Calculated properties

[PBEsol on rescaled r2SCAN geometries] Mo (space group Im-3m), Ti-H pair (Ti on Mo's site and interstitial H), 108-site supercell (remark: not checked against measurements; only an order of magnitude, with no vibrational entropy): equilibrium log₁₀[c_pair/(c_1 c_2)] in dilute solution at 100 °C (c_1 and c_2 for unpaired atoms, all concentrations per host atom) = 3.6, equilibrium log₁₀[c_pair/(c_1 c_2)] in dilute solution at 400 °C (c_1 and c_2 for unpaired atoms, all concentrations per host atom) = 2.3
[r2SCAN+rVV10] bare Ge(100) showing the p(2×2) buckled-dimer structure, reaction HfCl3* → HfCl2* + Cl* (further dissociation; following HfCl4 → HfCl3* + Cl*; the grafted Hf is bonded to two Ge of the surface), 1.28 nm² cell (remark: not checked against measurements; other bonds change too): activation energy for the back reaction = 1.30 eV
[scalar-relativistic r2SCAN] pair of neutral Li and Xe atoms in vacuum, lowest electronic state found, spin-unrestricted: net number of unpaired spins at a separation of 0.8 Å = 1, net number of unpaired spins at a separation of 0.9 Å = 1, net number of unpaired spins at a separation of 1 Å = 1, net number of unpaired spins at a separation of 1.1 Å = 1, net number of unpaired spins at a separation of 1.2 Å = 1, net number of unpaired spins at a separation of 1.3 Å = 1
[DFT (r2SCAN)] tetragonal tungsten disilicide (WSi2) (space group #139), C11b structure, in compression along [100], other stresses relaxed: true compressive stress at 0.8% compression = 3.41 GPa, true compressive stress at 2% compression = 8.63 GPa, true compressive stress at 4% compression = 17.7 GPa, true compressive stress at 6% compression = 27.1 GPa, true compressive stress at 8% compression = 36.3 GPa, true compressive stress at 10% compression = 44.8 GPa
[ωB97M-V//r2SCAN+rVV10] bulk MgF2 (space group P42/mnm), etch reaction MgF2(s) + 2 pyridine(g) → MgF2(py)2(g) (py = pyridine) (remark: only r2SCAN+rVV10 has a lab check's verdict): ΔE_overall per atom removed = 1.63 eV
[ωB97M-V/C-PCM//B3LYP-D4] Ge–O bond breaking by HF(aq) in the oxide of SiGe modeled as a Ge(OH)2F-OSiH3 cluster, 3 further explicit waters, etchant at 1 mol/L, associative path (remark: this method missed its lab check; the change with temperature is unreliable): log10 k (Eyring, per bond, k in s⁻¹, 80 °C, 1 M etchant) = 6.3
[optB88-vdW//rev-vdW-DF2] adsorbed CH3 on the Al/Co-terminated (110) surface of CoAl, 0.91 nm² cell (remark: not checked against measurements): integral adsorption energy per adsorbate at 1.1 nm⁻² (negative if bound) = -2.18 eV, integral adsorption energy per adsorbate at 3.3 nm⁻² (negative if bound) = -2.18 eV, integral adsorption energy per adsorbate at 4.4 nm⁻² (negative if bound) = -2.18 eV, integral adsorption energy per adsorbate at 6.6 nm⁻² (negative if bound) = -1.99 eV, integral adsorption energy per adsorbate at 7.7 nm⁻² (negative if bound) = -1.91 eV, integral adsorption energy per adsorbate at 8.8 nm⁻² (negative if bound) = -1.83 eV
[hybrid DFT (HSE06)] missing O atom with S added, near the boundary of amorphous HfO2 on amorphous InGaZn4O7, 0.2 Å into the amorphous HfO2 from interface 1 (remark: one site in one model; this method missed its lab check): one third of the trace of the 33S hyperfine tensor A, atom with the most spin, charge state +3 = 29.1 MHz
[scalar-relativistic r2SCAN] pair of neutral Ar and Ru atoms in vacuum, lowest electronic state found, relative to the separate atoms (remark: not checked against measurements): potential energy of interaction with the atoms 0.6 Å apart = 822.4 eV, potential energy of interaction with the atoms 0.7 Å apart = 499.5 eV, potential energy of interaction with the atoms 0.8 Å apart = 302.4 eV, potential energy of interaction with the atoms 0.9 Å apart = 183.0 eV, potential energy of interaction with the atoms 1 Å apart = 114.4 eV, potential energy of interaction with the atoms 1.1 Å apart = 73.24 eV
[r2SCAN+rVV10] tricarbonyl(2,3-dimethylbutadiene)ruthenium adsorbed on W(110), with half a layer of O in threefold hollows (2×1), coverage 0.88 per nm², intact (remark: not checked against measurements; at best metastable, as a reacted form is lower in r2SCAN+rVV10): adsorption energy, defined as E(adsorbate/surface) − E(surface) − E(free adsorbate) = -1.82 eV
[rev-vdW-DF2//r2SCAN+rVV10] Si(001)-(2×1):H at an in-plane strain of −1.5%, reaction Ge (second layer) + Si (top layer) → Ge (top layer) + Si (second layer) (direct exchange between the top two layers; the two bonded atoms swap places directly, with no adatom or vacancy to help), 2.29 nm² cell (remark: not checked against measurements; a spin crossing wasn't calculated; a structure isn't fully relaxed; its electronic state is in doubt): activation energy = 3.23 eV, activation energy for the back reaction = 3.14 eV
[ωB97X-D3(BJ)] gas-phase ligand-exchange reaction NbF5 + Al(CH3)2Cl → NbClF4 + Al(CH3)2F: Nb–F interatomic distance for the bond that reacts in the first reactant = 1.87 Å, Mayer bond order of the first reactant's reacting niobium–fluorine bond = 0.93, first reactant's Hirshfeld charge on niobium = 1.16 e, d(Al–Cl) of the reacting bond in the second reactant = 2.11 Å, Al–Cl Mayer bond order in the second reactant (reacting bond) = 1.14, Hirshfeld charge at the Al center of the second reactant = 0.58 e
[scalar-relativistic r2SCAN] an isolated pair of neutral Cs and Pb atoms, lowest electronic state found, spin-unrestricted: S² expectation value at an internuclear distance of 0.4 Å = 0.75, S² expectation value at an internuclear distance of 0.45 Å = 0.75, S² expectation value at an internuclear distance of 0.5 Å = 0.75, S² expectation value at an internuclear distance of 0.6 Å = 0.75, S² expectation value at an internuclear distance of 0.7 Å = 3.76, S² expectation value at an internuclear distance of 0.8 Å = 8.77
[DFT (r2SCAN)] amorphous In-Ga-Zn oxide (In:Ga:Zn = 1:4:1), O atom (neighbours Ga at 1.90 Å (which has 4 O), In at 2.15 Å (5 O), In at 2.15 Å (4 O), Zn at 2.21 Å (5 O); 2.62 Å from the defect) at an O vacancy (charge +1; the missing O was bonded to 1 In and 2 Ga; nearest metals In at 1.4 Å, Ga at 1.8 Å, Ga at 3.2 Å, Ga at 3.3 Å and Ga at 3.4 Å) (remark: not checked against measurements; a learned potential made the glass; this form is never the stable one in HSE06): A_iso(¹⁷O) = -39.7 MHz, ¹⁷O hyperfine tensor eigenvalue closest to zero = -28.3 MHz, principal value of A(¹⁷O) with the second-largest magnitude = -28.3 MHz, principal ¹⁷O hyperfine coupling constant of largest magnitude = -62.4 MHz
[r2SCAN ΔSCF] amorphous In-Ga-Zn oxide (In:Ga:Zn = 10:1:1), In atom (neighbours O at 2.08, 2.13, 2.13 and 2.27 Å; H at 1.84 Å; nearest metal In at 3.31 Å; 1.84 Å from the defect) at an O vacancy holding one H (charge +1; as H on metal; the missing O was bonded to 4 In; nearest metals In at 2.1 Å, In at 2.2 Å, In at 2.3 Å, In at 2.6 Å and In at 3.5 Å) (remark: not checked against measurements; a learned potential made the glass; without the cell's charged background, about 0.2 eV higher per unit of positive charge): indium 3d core-level binding energy minus its mean value in the film without defects = 0.31 eV
[DFT (r2SCAN)] Ru3Al2B2 (space group Cmmm), r2SCAN structure, axes c < a < b: ballistic conductance per unit area across the (001) plane = 0.577 ×10¹⁵ S/m², ballistic conductance per unit area across the (100) plane = 0.564 ×10¹⁵ S/m², ballistic conductance per unit area across the (010) plane = 0.362 ×10¹⁵ S/m², ballistic conductance per unit area across the (110) plane = 0.557 ×10¹⁵ S/m², ballistic conductance per unit area across the (101) plane = 0.556 ×10¹⁵ S/m², ballistic conductance per unit area across the (011) plane = 0.576 ×10¹⁵ S/m²